formula & space group & case & functional & remark & E_f [eV/atom] \\
\hline
RuBiPb & Fdd2 & - & optB88-vdW & doubtful: it includes the strain energy of another functional's geometry & 0.25 \\
CuI2Br & P21/m & - & PBEsol+D3 & doubtful: it includes the strain energy of another functional's geometry & -0.42 \\
Co2ZnAl3 & P4/mmm & - & hybrid DFT (HSE06) & doubtful: it includes the strain energy of another functional's geometry & -0.33 \\
NbMoS2Se2 & Cm & sheet, 1 layer & TM & doubtful: it includes the strain energy of another functional's geometry & -0.90 \\